First-principles data

At the HISS level, Hf-site Bi in monoclinic HfO$_{2}$ (net spin 0 μB at charge +1 and 1 μB at charge 0) (remark: one charge is never the lowest (negative U); the host also self-traps holes; such values missed their lab check) shows a spectral width of the emission at T = 0 K (h⁺ capture, initial q = 0) of 0.60 eV.